compound  symmetry  functional  ρ(300 K) [μΩ-cm]
Y3MgIn2  Cmmm, no. 65  r2SCAN  33